DFT results

Calculations on ordered Mg0.5Zn0.5AlSbTe [P21] with r²SCAN yield a Young's modulus of elasticity of 62 GPa.